According to CCSD(T)//ωB97X-D3(BJ), gaseous SeHMe (name: hydrido(methyl)selenium) (remark: not checked against measurements; the ion is at best metastable) has an adiabatic EA (anion relaxes to weakly associated fragments) of -0.48 eV.

According to ωB97M-V//ωB97X-D3(BJ), gaseous SiH(SMe2) (name: (dimethyl sulfide)hydridosilicon) (remark: not checked against measurements) has an adiabatic electron affinity (EA_a) of 0.45 eV.

At the r2SCAN-D4//ωB97X-D3(BJ) level, gaseous ZnEt2(PMe3) (name: diethyl(trimethylphosphine)zinc) (remark: not checked against measurements; the ion is at best metastable; a dipole-bound anion wouldn't show in this basis) shows an adiabatic EA (anion relaxes to weakly associated fragments) of -0.48 eV.

According to PBE0-D3(BJ)//ωB97X-D3(BJ), gaseous SiMe2Cl (name: chlorodimethylsilicon) (remark: this method's mean absolute error is over its lab check's limit) has an adiabatic electron affinity (EA_a) of 1.36 eV.

At the ωB97M-V//ωB97X-D3(BJ) level, gaseous MoCl(NEtMe) (name: chloro(ethylmethylamido)molybdenum) (remark: not checked against measurements; a ground state's spin is unsure) shows an adiabatic electron affinity (EA_a) of 1.07 eV.

At the ωB97M-V//ωB97X-D3(BJ) level, gaseous MoO2Cl(SMe2) (name: chloro(dimethyl sulfide)dioxomolybdenum) (remark: not checked against measurements) shows an adiabatic electron affinity (EA_a) of 1.66 eV.

At the ωB97M-V//ωB97X-D3(BJ) level, gaseous C4H3N2 (SMILES [c]1cnccn1) (remark: not checked against measurements) shows an adiabatic electron affinity (EA_a) of 1.26 eV.

According to ωB97M-V//ωB97X-D3(BJ), gaseous SiHBr3 (name: tribromosilane) (remark: not checked against measurements) has an adiabatic electron affinity (EA_a) of 0.91 eV and a vertical detachment energy of the anion of 2.73 eV.

At the r2SCAN-D4//ωB97X-D3(BJ) level, gaseous HfBr(NMe2)3 (name: bromotris(dimethylamido)hafnium) (remark: not checked against measurements; the ion is at best metastable; a dipole-bound anion wouldn't show in this basis) shows an adiabatic electron affinity (EA_a) of -0.27 eV.

At the B2GP-PLYP-D3(BJ)//ωB97X-D3(BJ) level, gaseous WOF (name: fluorooxotungsten) (remark: not checked against measurements; a ground state's spin is unsure) shows an adiabatic electron affinity (EA_a) of 1.80 eV and a vertical detachment energy of the anion of 1.93 eV.

At the ωB97M-V//ωB97X-D3(BJ) level, gaseous C6H9O (SMILES O=C1[CH]CCCC1) (remark: not checked against measurements) shows an adiabatic electron affinity (EA_a) of 1.46 eV.

According to ωB97M-V//ωB97X-D3(BJ), gaseous Si(NH2) (name: amidosilicon) (remark: not checked against measurements; a ground state's spin is unsure; the ion is at best metastable) has an adiabatic electron affinity (EA_a) of -0.07 eV and a vertical detachment energy of the anion of 0.21 eV.

According to ωB97M-V//ωB97X-D3(BJ), gaseous CuCp(NMe3) (name: (cyclopentadienyl)(trimethylamine)copper) (remark: not checked against measurements; the ion is at best metastable; a dipole-bound anion wouldn't show in this basis) has an adiabatic EA (anion relaxes to weakly associated fragments) of -0.60 eV.

At the ωB97M-V//ωB97X-D3(BJ) level, gaseous (SiF3)2O (name: hexafluorodisiloxane) (remark: the ion is at best metastable) shows an adiabatic electron affinity (EA_a) of -0.07 eV.

At the B2GP-PLYP-D3(BJ)//ωB97X-D3(BJ) level, gaseous GeMe3(OCH2CF3) (name: trimethyl(2,2,2-trifluoroethoxy)germane) (remark: not checked against measurements; the ion is at best metastable; a dipole-bound anion wouldn't show in this basis) shows an adiabatic electron affinity (EA_a) of -0.78 eV.

According to CCSD(T)//ωB97X-D3(BJ), gaseous BCl3(NHMe2) (name: trichloro(dimethylamine)boron) (remark: not checked against measurements; the ion is at best metastable; a dipole-bound anion wouldn't show in this basis) has an adiabatic EA (anion relaxes to weakly associated fragments) of -0.58 eV.

According to B2GP-PLYP-D3(BJ)//ωB97X-D3(BJ), gaseous Cu(acac) (name: (acetylacetonato)copper) (remark: not checked against measurements) has an adiabatic electron affinity (EA_a) of 0.27 eV and a vertical detachment energy of the anion of 0.76 eV.

According to PBE0-D3(BJ)//ωB97X-D3(BJ), gaseous SF4 (name: sulfur tetrafluoride) (remark: this method's mean absolute error is over its lab check's limit) has an adiabatic electron affinity (EA_a) of 1.67 eV.

At the B2GP-PLYP-D3(BJ)//ωB97X-D3(BJ) level, gaseous BMe(NEtMe) (name: (ethylmethylamido)(methyl)boron) (remark: not checked against measurements; more diffuse functions might bind the anion more; the ion is at best metastable) shows an adiabatic electron affinity (EA_a) of -0.19 eV and a vertical detachment energy of the anion of 0.03 eV.

At the ωB97M-V//ωB97X-D3(BJ) level, gaseous AlH(NMe2)2 (name: bis(dimethylamido)hydridoaluminium) (remark: not checked against measurements; the ion is at best metastable) shows an adiabatic electron affinity (EA_a) of -0.30 eV and a vertical detachment energy of the anion of 0.66 eV.

According to PBE0-D3(BJ)//ωB97X-D3(BJ), gaseous Nb(O)H (name: hydridooxoniobium) (remark: not checked against measurements; a ground state's spin is unsure) has an adiabatic electron affinity (EA_a) of 1.09 eV and a vertical detachment energy of the anion of 1.26 eV.

At the ωB97M-V//ωB97X-D3(BJ) level, gaseous NbF4(PH3) (name: tetrafluoro(phosphine)niobium) (remark: not checked against measurements; a ground state's spin is unsure) shows an adiabatic electron affinity (EA_a) of 1.24 eV.

At the ωB97M-V//ωB97X-D3(BJ) level, gaseous CH3CHNNNCH(CH3)2 (remark: not checked against measurements) shows an adiabatic electron affinity (EA_a) of 0.13 eV.

At the ωB97M-V//ωB97X-D3(BJ) level, gaseous WClBr (name: bromochlorotungsten) (remark: not checked against measurements; a ground state's spin is unsure; the ion may have a lower form) shows an adiabatic electron affinity (EA_a) of 1.88 eV and a vertical detachment energy of the anion of 2.15 eV.

According to PBE0-D3(BJ)//ωB97X-D3(BJ), gaseous FeF(CO)4 (name: tetracarbonylfluoroiron) (remark: not checked against measurements; the double hybrid and the other functionals disagree) has an adiabatic electron affinity (EA_a) of 2.28 eV and a vertical detachment energy of the anion of 3.17 eV.

According to ωB97M-V//ωB97X-D3(BJ), gaseous LaHCl (name: chlorohydridolanthanum) (remark: not checked against measurements) has an adiabatic electron affinity (EA_a) of 1.03 eV.

At the r2SCAN-D4//ωB97X-D3(BJ) level, gaseous BEtCl2 (name: dichloro(ethyl)borane) (remark: not checked against measurements; the ion is at best metastable) shows an adiabatic electron affinity (EA_a) of 0.22 eV and a vertical detachment energy of the anion of 1.29 eV.

At the ωB97M-V//ωB97X-D3(BJ) level, gaseous C3H11Si3 (SMILES [CH]1[SiH2]C[SiH2]C[SiH2]1) (remark: not checked against measurements) shows an adiabatic electron affinity (EA_a) of 1.88 eV.

According to ωB97M-V//ωB97X-D3(BJ), gaseous TaCl3(OCH2CF3) (name: trichloro(2,2,2-trifluoroethoxo)tantalum) (remark: not checked against measurements; spin-contaminated) has an adiabatic electron affinity (EA_a) of 1.93 eV.

At the B2GP-PLYP-D3(BJ)//ωB97X-D3(BJ) level, gaseous La(SH)2 (name: bis(sulfanyl)lanthanum) (remark: not checked against measurements; a ground state's spin is unsure) shows an adiabatic electron affinity (EA_a) of 1.28 eV and a vertical detachment energy of the anion of 1.33 eV.

At the PBE0-D3(BJ)//ωB97X-D3(BJ) level, gaseous Ni(C2H4) (name: (ethylene)nickel) (remark: not checked against measurements; more diffuse functions might bind the anion more) shows an adiabatic electron affinity (EA_a) of 0.31 eV and a vertical detachment energy of the anion of 0.29 eV.

According to r2SCAN-D4//ωB97X-D3(BJ), gaseous InMe (name: methylindium) (remark: not checked against measurements; more diffuse functions might bind the anion more) has an adiabatic electron affinity (EA_a) of 0.30 eV and a vertical detachment energy of the anion of 0.28 eV.